- YAl0.5Sc0.5O3/KTaO3 heterojunction (substrate: SrTiO3(001)): a dielectric-dependent hybrid + spin-orbit coupling hole barrier from the first layer into the second 0.059 eV, computed first layer's gap 6.756 eV, computed second layer's gap 3.854 eV
- H-terminated diamond(111) contacted by V2AlC: DFT-r2SCAN interface energy 1.19 J/m²